Simulation summary

compound	system	method	remark	result
OH⁻-induced splitting of the B–O bond in the borosilicate glass model B(OH)F-OSi(OH)3 under aqueous conditions	3 further explicit waters, etchant at 1 mol/L, associative path	DLPNO-CCSD(T)/CBS//B3LYP-D4 plus ωB97M-V/SMD solvation	this method missed its lab check	relative Gibbs energy of the pre-reactive complex (25 °C, separated reactants as zero) -31.5 kJ mol⁻¹; activation free energy ΔG‡ from the isolated reactants to TS1 at 25 °C (H transfer with formation of the B-O bond) -10.3 kJ mol⁻¹; ΔG(INT) vs. separated reactants (adduct, 25 °C) -68.9 kJ mol⁻¹; relative free energy of TS2 at 25 °C (B-O cleavage, separated reactants taken as zero) -1.7 kJ mol⁻¹; product-complex free energy at 25 °C, referenced to the free reactants -58.3 kJ mol⁻¹
the aqueous cleavage of the Ge-O bond of GeCl(OH)2-OGeH3 (a cluster model of GeO2) by acid hydrolysis with H3O⁺	3 further explicit waters, etchant at 1 mol/L, associative path	r²SCAN-D4/SMD//B3LYP-D4	this method missed its lab check	relative Gibbs energy of the pre-reactive complex (25 °C, separated reactants as zero) 23.6 kJ mol⁻¹; activation free energy ΔG‡ from the isolated reactants to TS1 at 25 °C (H transfer with formation of the Ge-O bond) 40.5 kJ mol⁻¹; free energy of intermediate 1 (adduct) at 25 °C with respect to the separated reactants 31.8 kJ mol⁻¹; G_rel of the 2nd TS (H transfer, 25 °C, reference: reactants at infinite separation) 30.4 kJ mol⁻¹; relative free energy at 25 °C of the adduct formed as the second intermediate, with the sum of the isolated reactants set to zero 31.5 kJ mol⁻¹; free energy of the third transition state (Ge-O bond breaking) with respect to the isolated reactants at 25 °C 47.7 kJ mol⁻¹
the aqueous cleavage of the Si-H bond of Si-H at a corner of a ten-atom cage cut from silicon and capped with H, as on a (111) face (a cluster model of silicon) by OH⁻	3 further explicit waters, etchant at 1 mol/L, associative path	PBE0-D3(BJ)/SMD//B3LYP-D4	this method missed its lab check	relative Gibbs energy of the pre-reactive complex (25 °C, separated reactants as zero) 30.3 kJ mol⁻¹; Gibbs free energy of the first transition state (Si-O bond formation) relative to the separated reactants at 25 °C 65.0 kJ mol⁻¹; ΔG(INT) vs. separated reactants (adduct, 25 °C) 35.3 kJ mol⁻¹; ΔG(TS2) vs. separated reactants (Si-H breaks, 2 H transfers, 25 °C) 93.0 kJ mol⁻¹; product-complex free energy at 25 °C, referenced to the free reactants -48.6 kJ mol⁻¹
Si–N bond cleavage by aqueous OH⁻ in the silicon nitride cluster model SiH(OH)2-NHSiH3	3 further explicit waters, etchant at 1 mol/L, associative path	DLPNO-CCSD(T)/CBS//B3LYP-D4 plus ωB97M-V/SMD solvation	this method missed its lab check	relative Gibbs energy of the pre-reactive complex (25 °C, separated reactants as zero) -4.1 kJ mol⁻¹; ΔG_TS1 vs. isolated reactants (Si–O bond making plus 2 H transfers, T = 25 °C) 48.7 kJ mol⁻¹; free energy of intermediate 1 (adduct) at 25 °C with respect to the separated reactants 15.6 kJ mol⁻¹; G_rel of the 2nd TS (H transfer, 25 °C, reference: reactants at infinite separation) 47.6 kJ mol⁻¹; relative free energy at 25 °C of the adduct formed as the second intermediate, with the sum of the isolated reactants set to zero 39.2 kJ mol⁻¹; product-complex free energy at 25 °C, referenced to the free reactants -36.4 kJ mol⁻¹
aqueous cleavage of the Ge-N bond of Ge(OH)3-NHGeH3 (a cluster model of germanium oxynitride) by HCl	3 further explicit waters, etchant at 1 mol/L, its parts already together, associative path	r²SCAN-D4/SMD//B3LYP-D4	this method missed its lab check	relative Gibbs energy of the pre-reactive complex (25 °C, separated reactants as zero) -29.4 kJ mol⁻¹; Gibbs free energy of the first transition state (Ge-Cl bond formation) relative to the separated reactants at 25 °C -19.2 kJ mol⁻¹; ΔG(INT) vs. separated reactants (adduct, 25 °C) -29.8 kJ mol⁻¹; relative free energy of TS2 at 25 °C (Ge-N cleavage, separated reactants taken as zero) 9.0 kJ mol⁻¹; product-complex free energy at 25 °C, referenced to the free reactants -39.2 kJ mol⁻¹
aqueous cleavage of the Si-Si bond of Si(SiH3)(CH3)(OH)-SiH3 (a cluster model of silicon with carbon) by water	3 further explicit waters, in pure water, direct path with no adduct	r²SCAN-D4/SMD//B3LYP-D4	this method missed its lab check	relative Gibbs energy of the pre-reactive complex (25 °C, separated reactants as zero) 9.0 kJ mol⁻¹; free-energy barrier from the infinitely separated reactants to the first TS at 25 °C (Si–O bond formation, Si–Si bond rupture and H transfer) 103.5 kJ mol⁻¹; relative Gibbs energy ΔG of the intermediate (bond cleaved, incoming group bound to the central atom, 25 °C, separated reactants as zero) 73.0 kJ mol⁻¹; product-complex free energy at 25 °C, referenced to the free reactants -81.5 kJ mol⁻¹
Si–N bond cleavage by aqueous HF2⁻ in the silicon nitride cluster model Si(OH)3-NHSiH3	3 further explicit waters, etchant at 1 mol/L, associative path	r²SCAN-D4/SMD//B3LYP-D4	this method missed its lab check	relative Gibbs energy of the pre-reactive complex (25 °C, separated reactants as zero) 1.3 kJ mol⁻¹; activation free energy ΔG‡ from the isolated reactants to TS1 at 25 °C (H transfer with formation of the Si-F bond) 36.6 kJ mol⁻¹; free energy of intermediate 1 (adduct) at 25 °C with respect to the separated reactants 23.6 kJ mol⁻¹; ΔG(TS2, 2 H transfers) vs. separated reactants at 25 °C 39.0 kJ mol⁻¹; relative free energy at 25 °C of the adduct formed as the second intermediate, with the sum of the isolated reactants set to zero -7.9 kJ mol⁻¹; free energy of the third transition state (Si-N bond breaking) with respect to the isolated reactants at 25 °C -1.9 kJ mol⁻¹
Si–N bond cleavage by aqueous OH⁻ in the silicon nitride cluster model Si(NH2)(OH)2-NHSiH3	3 further explicit waters, etchant at 1 mol/L, associative path	DLPNO-CCSD(T)/CBS//B3LYP-D4 plus ωB97M-V/SMD solvation	this method missed its lab check	relative Gibbs energy of the pre-reactive complex (25 °C, separated reactants as zero) 2.6 kJ mol⁻¹; Gibbs free energy of the first transition state (Si-O bond formation) relative to the separated reactants at 25 °C 49.3 kJ mol⁻¹; free energy of intermediate 1 (adduct) at 25 °C with respect to the separated reactants 17.7 kJ mol⁻¹; G_rel of the 2nd TS (H transfer, 25 °C, reference: reactants at infinite separation) 39.8 kJ mol⁻¹; relative free energy at 25 °C of the adduct formed as the second intermediate, with the sum of the isolated reactants set to zero 11.4 kJ mol⁻¹; Gibbs free energy change at 25 °C from the isolated reactants to the third transition state (transfer of hydrogen) 12.6 kJ mol⁻¹